First-principles data

α-Al2O3 in R-3c, Cl on O's site next to Ga on Al's site, charge +2, spin 1/2, about C1 symmetry, nucleus: Al with 6 O at 1.81 to 2.02 Å, 1.86 Å from the atom with the most spin by DD-PBE0 on HSE06 geometries (remark: the isotropic part lacks core polarization) -> isotropic hyperfine parameter a for ²⁷Al -30.0 MHz, axial part b of the aluminum-27 hyperfine interaction (A∥ = A<sub>iso</sub> + 2b) 0.93 MHz
wurtzite AlN in P63mc, Ru on Al's site, charge 0, spin 1/2, about C1 symmetry, nucleus: Al with 4 N at 1.88 to 1.91 Å, 3.21 Å from the atom with the most spin by PBEsol on HSE06 geometries (remark: the isotropic part lacks core polarization) -> isotropic hyperfine parameter a for ²⁷Al 12.3 MHz, axial part b of the aluminum-27 hyperfine interaction (A∥ = A<sub>iso</sub> + 2b) 0.81 MHz